Calculated properties

Q: What does r2SCAN+rVV10 give for amorphous Al₂O₃-HfO₂ (molar ratio 35.1:64.9) (remark: a learned potential made the glass)?
A: The ρ is 6.742 g/cm³, the Young's modulus is 160 GPa, the average cation coordination number is 5.51, the mean bond length is 1.979 Å and the formation energy is -3.48 eV/atom.

Task: estimate the r2SCAN+rVV10 result for amorphous Ta₂O₅-doped TiO₂ (6.4 mol% Ta₂O₅) (remark: a learned potential made the glass).
Answer: ρ 4.550 g/cm³, Young's modulus 118 GPa, average cation coordination number 5.66, mean bond length 1.945 Å and formation energy -3.25 eV/atom